Calculations on InAuMg$_2$ [P4/mmm] with DFT-LDA yield an E$_f$ of -0.37 eV per atom.

Calculations on NbLuO$_4$ [Cmcm] with GGA-PBEsol yield an E$_f$ of -3.04 eV per atom.

With GGA-PBEsol, we obtain for BiBaLi$_2$P [I4mm] an E$_f$ of -0.72 eV per atom.

With DFT-LDA, we obtain for Ti6AgAl [P-6m2] (remark: doubtful: it includes the strain energy of another functional's geometry) an E$_f$ of -0.09 eV per atom.

With SOGGA, we obtain for CaAlYZn [P4mm] an E$_f$ of -0.28 eV per atom.

Calculations on Zn$_2$CdSSe$_2$ [I$\bar{4}$m2] with mBEEF yield an E$_f$ of -0.74 eV per atom.

Calculations on TaCuGe [P4/nmm] with HSE (remark: doubtful: it includes the strain energy of another functional's geometry) yield an E$_f$ of -0.27 eV per atom.

With r²SCAN, we obtain for ordered Mg$_{0.5}$Zn$_{0.5}$Sc [P4mm] an E$_f$ of -0.15 eV per atom.

With AM05, we obtain for NbAg$_3$S$_4$ [I$\bar{4}$3m] (remark: doubtful: it includes the strain energy of another functional's geometry) an E$_f$ of -0.22 eV per atom.

Calculations on NaBrF$_2$ [P6$_3$/mmc] with DFT-LDA (remark: doubtful: it includes the strain energy of another functional's geometry) yield an E$_f$ of -1.93 eV per atom.

With PET-OMat-S (machine-learned potential), we obtain for Sr2LaSi6 [P6/mmm] an E$_f$ of -0.41 eV per atom.

Calculations on CuLa$_2$Ge [Fm$\bar{3}$m] with r²SCAN yield an E$_f$ of -0.50 eV per atom.